First-principles data

Compound, Space group, System, Method, Remark, Result
enargite-type Cu3PSe4, -, "substitutional Pt on the Cu site (site 2 of 2), 1 in 12", GGA-PBEsol, -, computed gap between filled and empty levels 0.000 eV
InGa2AsSb2, Pm, "neutral As vacancy (next to 4 Ga), 24-atom cell", HSE, -, computed gap between filled and empty levels 0.000 eV
TaTe4, C2/c, "Sc substituting for Ta, 1 in 6", HSE, -, computed gap between filled and empty levels 0.000 eV
KAg2SbSe4, I-42m, "neutral Ag vacancy, 32-atom cell", GGA-PBEsol, "doubtful: a missing or small moment may come from starting with too little spin, or none", computed gap between filled and empty levels 0.000 eV
K2BaThS4, P2/m, "substitutional Cl on the S site (next to 2 Ba, 3 K and 1 Th), 1 in 16", DD-r2SCANH, -, computed gap between filled and empty levels 0.000 eV
rutile NiF2, -, "substitutional Cu on the Ni site, 1 in 8", RS-DDH, -, computed gap between filled and empty levels 4.367 eV; net spin moment of the cell 1 μB; largest spin moment on one atom 1.788 μB
PNF2, Cmc21, "Ge substituting for N, 1 in 8", CAM-B3LYP, -, computed gap between filled and empty levels 4.770 eV; net spin moment of the cell 1 μB; largest spin moment on one atom 0.326 μB
ordered ZnSe0.375Te0.625, P3m1, "substitutional Sb on the Te site (site 5 of 5), 1 in 15", GGA-PBEsol, -, computed gap between filled and empty levels 0.000 eV
In3Ga4Sb7, I-4m2, "neutral Sb vacancy (site 2 of 4), 28-atom cell", r²SCAN, -, computed gap between filled and empty levels 0.000 eV
scheelite SrWO4, I41/a, "Cu substituting for W, 1 in 8", GGA-PBEsol, -, computed gap between filled and empty levels 0.154 eV
SrV4O10, P-1, -, HSE, -, computed gap between filled and empty levels 2.686 eV; largest spin moment on one atom 0.759 μB
PdSnSe4, C2/m, "neutral Sn-on-Se antisite (next to 1 Pd and 2 Sn), 36-atom cell", TASK, -, computed gap between filled and empty levels 0.000 eV
half-Heusler TiPtGe, F-43m, "Bi substituting for Pt, 12.5% Bi", mTASK, "doubtful: the moment doesn't fit the electron count, so bands are partly filled on this k-mesh", computed gap between filled and empty levels 0.000 eV
ordered Ta0.25Nb0.75N, Amm2, "substitutional Mo on the Nb site (site 2 of 3), 1 in 9", GGA-PBEsol, -, computed gap between filled and empty levels 0.000 eV
ZrTiPt2Si2, P-4m2, "N substituting for Si (site 2 of 2), 1 in 8", r²SCAN, -, computed gap between filled and empty levels 0.000 eV
Ga4Al3N5P2, Cm, "Hg substituting for Ga (site 3 of 4), 1 in 8", DFT-LDA, -, computed gap between filled and empty levels 0.000 eV